First-principles data

## ZrVS2Se2 [Pm], +2% uniaxial strain along [001], other dimensions held
PBE+D3(BJ) results
magnetization M: 0.18 μB/atom

## MgSn2O3, sheet, +2% uniaxial strain along a shortest lattice vector
DFT (r2SCAN) results
conduction band minimum below the vacuum level: 2.44 eV

## ZnSnF6 [Pm], -1.5% biaxial strain in the (100) plane
DFT (PBE) results
lattice constant a: 4.213 Å
b-axis lattice constant: 5.602 Å
c-axis length: 4.974 Å
D_calc: 4.619 g/cc
mean distance to the closest neighbouring atom: 1.949 Å
shortest Zn–neighbor distance in the first coordination shell: 1.839 Å

## InP, -1.5% biaxial strain in the (001) plane
PBEsol0 results
computed energy gap: 1.96 eV
measured: unstrained InP (sphalerite, F-43m): band gap = 1.35 eV (at Γ)